{"formula": "gas-phase dissociative ionization e⁻ + AlMe(OMe)2 → AlMe(OMe) + OCH3⁺ (rearranged) + 2 e⁻", "xc": "CCSD(T)//ωB97X-D3(BJ)", "remark": "not checked against measurements", "thermodynamic threshold (T = 0 K) [eV]": 12.15}
{"formula": "CH3 adsorbed on Rh(111) precovered with 1.3 acac per nm²", "case": "1.57 nm² cell, acac: acetylacetonate", "xc": "optB88-vdW//rev-vdW-DF2", "remark": "the same calculation in rev-vdW-DF2 missed its lab check on clean surfaces; the clean surface's cell may differ in width", "ΔΔE_ads vs. clean surface (positive = weaker binding) [eV]": 0.04}
{"formula": "Si0.5Ge0.5(100)-(2×1):H with one H per dimer atom", "case": "C atom (in C7H7O; bonded to 2 H, O and C) of reacted benzaldehyde (turned into C7H7O (with H from the slab, on Si)), areal coverage of 0.82 per square nanometer", "xc": "PBEsol ΔSCF on r²SCAN+rVV10 geometries", "remark": "not checked against measurements; one random arrangement of the alloy; other products may be lower", "core-level C 1s binding-energy shift (relative to C bonded to H, O and C in gaseous benzaldehyde) [eV]": -1.93}
{"formula": "W", "sg": "Im-3m, #229", "case": "freestanding NW (wire axis ∥ [100], D = 1.27 nm), 25 atoms per unit cell", "xc": "RPBE on rescaled r²SCAN geometries", "remark": "this method missed its lab check on elements' work functions", "workfunction ϕ [eV]": 4.08}
{"formula": "NH2/NH-terminated β-Si3N4(0001) (6.0 NH2 nm⁻², 6.0 NH nm⁻²)", "case": "band of the scissor of NH2 bonded to Si (7 modes per cell) at the reacting site before the step N-H* + MoCl5 → N-MoCl4* + HCl, 1.5 nm² per periodic cell", "xc": "PBEsol", "remark": "not checked against measurements", "IR band intensity per simulation cell (electric field along the surface normal) [km/mol]": 200}
{"formula": "Ge(110) with H termination away from the reaction site", "case": "reaction CH3* + H* → CH4(g) (recombinative desorption) at two bonded surface atoms (Ge-CH3 and Sn-H), in-plane supercell area 1.36 nm²", "xc": "HSE06-D3(BJ)//r²SCAN+rVV10 with a ωB97M-V cluster correction", "remark": "not checked against measurements; the surface rearranged as it relaxed", "energy change of reaction, final state = separated products [eV]": 0.74, "energy change of reaction up to the adsorbed products [eV]": 0.55, "desorption energy of the gaseous product [eV]": 0.19}
{"formula": "gaseous Nb(OEt)3", "case": "name: triethoxoniobium", "xc": "binary-encounter-Bethe (BEB) theory on Hartree-Fock orbitals with an ωB97M-V threshold", "remark": "not checked against measurements; Hartree-Fock's electronic state may differ from DFT's", "Maxwellian electron-impact ionization rate coefficient at Te = 2 eV [m³/s]": 2.3e-15, "Maxwellian electron-impact ionization rate coefficient at Te = 3 eV [m³/s]": 9.6e-15, "Maxwellian electron-impact ionization rate coefficient at Te = 5 eV [m³/s]": 4.2e-14, "Maxwellian electron-impact ionization rate coefficient at Te = 10 eV [m³/s]": 1.8e-13}
{"formula": "gas-phase protolysis NiCp2 + HI → NiCpI + CpH", "xc": "ωB97X-D3(BJ)", "ΔS‡ for the triplet channel referenced to the isolated reactants (T = 298 K, p = 1 bar) [J/(mol K)]": -130.7, "ΔZPVE from separated reactants to the transition state on the triplet PES [kJ/mol]": 0.7}
{"formula": "clean (010)-oriented NiSi surface (Pnma convention, b shorter than a and c)", "case": "surface Si atom (bonded to 4 Ni and Si, and to Zn of the adsorbate; 0.1 Å above the adsorbate-free surface's top heavy atom; one of 2 alike) beside intact adsorbed ZnMe2, areal coverage of 0.89 per square nanometer", "xc": "r²SCAN+rVV10", "remark": "the thin slab distorts; the surface is metastable, as it has a lower form; at best metastable, as a reacted form is lower", "Si-Ni bond length (min) [Å]": 2.24, "maximum Si–Ni bond length [Å]": 2.41, "bond length d(Si-Si) [Å]": 2.49, "surface–adsorbate Si–Zn bond length [Å]": 2.56}
{"formula": "CoSi", "sg": "P2_13, #198", "case": "substitutional B on the Si site (BSi)", "xc": "RPBE + defect scattering theory", "remark": "not checked against measurements; only the initial slope, as a whole at.% may add far less; may not be converged with the cell's size", "residual resistivity per atomic percent in the dilute limit [μΩ cm per at.%]": 61.2}
{"formula": "AlN (wurtzite), Sc content 25% of cation sites", "case": "biaxially strained (+2%) (0001) film, single Al36Sc12N48 SQS, coherent polarization reversal through the layered hexagonal phase", "xc": "PBEsol", "remark": "not checked against measurements", "polarization switching barrier [meV per formula unit]": 118.8, "energy difference between the reversed and initial states at fixed dopant positions [meV per formula unit]": 3.2}
{"formula": "GaP", "sg": "F-43m, #216", "case": "four-layer hexagonal inclusion on (111), two-interface total", "xc": "HSE06 on r²SCAN geometries", "electron potential energy discontinuity at the fault, positive if higher on the cation-face side [eV]": 0.002}
{"formula": "exchange reaction BCl3(g) + Si2H6(g) → BHCl2(g) + SiH3SiH2Cl(g)", "xc": "transition-state theory with Eckart tunneling on ωB97M-V//ωB97X-D3(BJ)", "remark": "not checked against measurements", "log10 of the high-pressure-limit rate constant (cm³ molecule⁻¹ s⁻¹) at 100 °C": -27.4, "log10 of the high-pressure-limit rate constant (cm³ molecule⁻¹ s⁻¹) at 200 °C": -24.5, "log10 of the high-pressure-limit rate constant (cm³ molecule⁻¹ s⁻¹) at 300 °C": -22.6, "log10 of the high-pressure-limit rate constant (cm³ molecule⁻¹ s⁻¹) at 400 °C": -21.3}
{"formula": "the reaction cyclo[BBB]* → BBB* on Ru(0001)", "xc": "harmonic transition-state theory on optB88-vdW//rev-vdW-DF2", "remark": "the same calculation in rev-vdW-DF2 missed its lab check on barriers", "log10 of the forward rate constant in s⁻¹ at 200 °C": 12.0, "log10 of the forward rate constant in s⁻¹ at 300 °C": 12.2, "log10 of the forward rate constant in s⁻¹ at 400 °C": 12.3, "decadic logarithm of the backward rate coefficient in s⁻¹ at 300 °C": 4.5}
{"formula": "missing oxygen atom near the interface of o-Hf0.5Zr0.5O2(100) on a-SiO2", "case": "site 1.8 Å inside orthorhombic Hf0.5Zr0.5O2, counted from interface 1, coordinated to 2 Hf and 1 Zr", "xc": "HISS", "remark": "one site in one model; the same calculation in HSE06 missed its lab check", "(0/-2) charge transition level above the VBM of orthorhombic Hf0.5Zr0.5O2 [eV]": 5.91}
{"formula": "organosilicate glass (SiCOH) with one methyl group to three Si (modelled as Si30C10O55H30)", "case": "reaction Si-O + HCl → Si-Cl + H-O of one molecule with one Si-O bond, at one 1.62 Å bond picked as typical, with the attacked Si bonded to 4 O, and the leaving O to 2 Si at an angle of 137° to the bond", "xc": "r²SCAN+rVV10", "remark": "this method missed its lab check on reaction energies; the glass is a bond-switching model", "ΔG_rxn (25 °C, each gas at 1 bar) [eV]": 1.65, "ΔG_rxn (400 °C, each gas at 1 bar) [eV]": 2.21, "ΔG_rxn (900 °C, each gas at 1 bar) [eV]": 2.93}
{"formula": "bare Ag(111) surface", "case": "ordered monolayer of the phosphonic acid C8H19O3P (R-PO(OH)2 → RPO3H* + ½ H2, R = octyl)", "xc": "BEEF-vdW on rev-vdW-DF2 geometries", "remark": "not checked against measurements; a small difference, which magnifies errors", "incremental reaction energy per added molecule (3.47 → 3.97 nm⁻², negative if exothermic) [eV]": -1.4, "incremental reaction energy per added molecule (3.97 → 4.63 nm⁻², negative if exothermic) [eV]": -0.1}
{"formula": "non-crystalline SiO2 with 4.1 surface OH groups per square nanometer", "case": "reaction [C4H10O2Si]H* + Ru(EtCp)2 → [C4H10O2Si]Ru(EtCp)* + EtCpH (Ru(EtCp)2 = bis(ethylcyclopentadienyl)ruthenium) at a full inhibitor layer of butyltrihydroxysilane (bound by Si(nBu)(OH)3 + H* → SiC4H11O2* + H2O; 2.8 per nm²), supercell area 1.45 nm², p_gas = 10 Pa", "xc": "transition-state theory on HSE06-D3(BJ)//r²SCAN+rVV10", "remark": "not checked against measurements; one patch of a glass that a learned potential made; the slab has a lower form; with estimated vibrations", "log10 of the net rate per site in s⁻¹ at 150 °C, ignoring competing reactions": -20.8, "log10 of the net rate per site in s⁻¹ at 250 °C, ignoring competing reactions": -16.8, "log10 of the net rate per site in s⁻¹ at 350 °C, ignoring competing reactions": -14.4}
{"formula": "Mo-for-Si substitution at the CSL interface of tetragonal MoSi2(110) and TiN(111) (Ti-terminated)", "case": "single antisite per 0.71 nm², domain-matched 4:9 in surface cells, rotated 0.1°, residual strain of 0.9% and 0.6% in the TiN", "xc": "RPBE", "remark": "the same calculation in r2SCAN missed its lab check; an idealized interface, with no sites tried inside the TiN; the conductor would break within itself first", "Rice–Wang cohesion change ΔW_sep per antisite atom on the MoSi2 fracture surface (negative means embrittling, positive means strengthening) [eV]": -0.75}
{"formula": "non-crystalline Al2O3 with 7.2 surface OH groups per square nanometer", "case": "reaction O-H* + Zr(NMe2)4 → O-Zr(NMe2)3* + HNMe2 (Zr(NMe2)4 = tetrakis(dimethylamido)zirconium), supercell area 1.11 nm², p_gas = 10 Pa", "xc": "transition-state theory on ωB97M-V//r²SCAN+rVV10", "remark": "r2SCAN+rVV10 missed its lab check on sticking probabilities; crowded by its periodic images; one patch of a glass that a learned potential made; the slab has a lower form", "base-10 logarithm of the reverse rate coefficient in s⁻¹ at 250 °C": 3.5, "log10 of the probability of reaction per gas-surface collision at 250 °C": 0.0}
{"formula": "thermal ALD of Al3Sc on Al/Sc-terminated Al3Sc(111) from Sc(acac)3, then Al(N(CH3)2)3, then H2", "case": "doses: 10 Pa for 2 s then 100 Pa for 10 s then 100 Pa for 10 s, with 5 s purges, acac: acetylacetonate", "xc": "a mean-field microkinetic model on rev-vdW-DF2 (worse than guessing on published processes)", "remark": "this model missed its lab check; the model has no sink for the precursor's carbon, so any that stays limits growth; saturation is unsure, as dense layers rebuild the surface; no growth of Al3Sc, with solid AlN favoured; that may be false, as this functional puts deposition too far uphill; not yet steady", "net Al growth per cycle at 300 °C [atoms/nm²]": 0.0080, "net Sc growth per cycle at 300 °C [atoms/nm²]": 0.00, "net Al growth per cycle at 400 °C [atoms/nm²]": 0.00, "net Sc growth per cycle at 400 °C [atoms/nm²]": 0.00}
{"formula": "the gas-phase dissociative ionization e⁻ + GaHI2 → GaI2 + H⁺ + 2 e⁻", "xc": "ωB97M-V//ωB97X-D3(BJ)", "remark": "not checked against measurements", "thermodynamic threshold (T = 0 K) [eV]": 16.49}
{"formula": "ZrO2 (polar orthorhombic Pca2₁) doped with K on 6.25% of the cation sublattice and charge-balanced by vacancies on 4.69% of O sites", "case": "zero external stress, random alloy modelled by one Zr30K2O61 SQS", "xc": "r2SCAN", "remark": "not checked against measurements; a more distorted form of the stress-free polar phase is lower", "cell parameter a [Å]": 5.302, "b [Å]": 5.061, "lattice constant c [Å]": 5.156}
{"formula": "N loss from TaNCl4* to give TaCl4* and N* on N-terminated ε-TaN(10-11)", "xc": "RPBE//rev-vdW-DF2", "remark": "the barrier may be far too high, as the path may not begin at the reactant's lowest pose; only an estimate, as no saddle converged", "forward activation barrier from the adsorbed reactant [eV]": 0.91}
{"formula": "first-order saddle point along the gas-phase silylation pathway from TiI4 + SiHCl3 to Ti(SiCl3)I3 + HI", "case": "on the singlet surface", "xc": "ωB97X-D3(BJ)", "absolute value of the imaginary frequency [cm-1]": 766, "Hirshfeld fragment charge (first reactant) [e]": 0.16}
{"formula": "TaC", "sg": "Fm-3m", "case": "Si migration by the vacancy mechanism, on Ta's site, paired with a vacancy of Ta, rich limits set by the pure elements or spontaneous vacancies, ignoring other compounds", "xc": "PBEsol on r²SCAN geometries", "remark": "the same calculation in r2SCAN missed its lab check; a saddle isn't fully relaxed; diffusion in real samples may be far faster", "Q with thermal equilibrium vacancies (Ta-rich limit) [eV]": 7.86, "Q with thermal equilibrium vacancies (C-rich limit) [eV]": 7.43}
{"formula": "exchange reaction Co(CH2CHCH2)(CO)3(g) + Zn(C2H5)2(g) → Co(C2H5)(CO)3(g) + Zn(CH2CHCH2)(C2H5)(g)", "xc": "ωB97M-V//ωB97X-D3(BJ)", "Eckart tunneling correction factor for the highest transition state at 100 °C": 1, "Eckart tunneling correction factor for the highest transition state at 200 °C": 1, "Eckart tunneling correction factor for the highest transition state at 300 °C": 1, "Eckart tunneling correction factor for the highest transition state at 400 °C": 1}
{"formula": "gas-phase reaction TiCp2Me2 → TiCp2Me + Me", "xc": "a collision-limit estimate on r²SCAN-D4//PBE0-D3(BJ)", "remark": "not checked against measurements", "upper limit of log10 k∞ (k∞ in s⁻¹) at 200 °C": 0.5, "upper limit of log10 k∞ (k∞ in s⁻¹) at 300 °C": 3.7, "upper limit of log10 k∞ (k∞ in s⁻¹) at 400 °C": 5.9}
{"formula": "gaseous Se(NEtMe)(OH)", "case": "name: (ethylmethylamido)(hydroxo)selenium", "xc": "ωB97M-V//ωB97X-D3(BJ)", "Se 4p AO contribution to the ionized MO (vertical ionization) [%]": 80, "O 2p AO contribution to the ionized MO (vertical ionization) [%]": 7, "N 2p AO contribution to the ionized MO (vertical ionization) [%]": 5, "rms radius of the hole orbital for vertical ionization [Å]": 1.6}
{"formula": "ZrCl4 adsorbed on fluorinated bixbyite In2O3(111), with 3.4 bridging F per nm²", "case": "coverage 0.56 per nm², intact", "xc": "rev-vdW-DF2//r²SCAN+rVV10", "remark": "not checked against measurements; a bond of the surface opens", "adsorption energy, defined as E(adsorbate/surface) − E(surface) − E(free adsorbate) [eV]": -2.10}
{"formula": "antipolar Pbca ZrO2 (201) slab in vacuum (8 cation layers)", "case": "orientation given for a 10.1 × 5.3 × 5.1 Å bulk cell, each surface carrying 3 adsorbed H2O per 75 Å²", "xc": "LDA on r²SCAN+rVV10 geometries", "remark": "not checked against measurements; sensitive to the arrangement of H", "absolute vacuum-level difference between the two surfaces [eV]": 0.00}
{"formula": "Ti_Se defect in a free-standing 2H-WSe2 monolayer", "xc": "HSE06", "remark": "not checked against measurements", "formation energy when neutral (from hcp Ti and solid Se) [eV]": 2.72}